{"compound": "ordered Ga0.25Al0.75N", "space_group": "P-43m", "method": "LDA", "directionally averaged hole effective mass (harmonic mean) [m_e]": 0.944}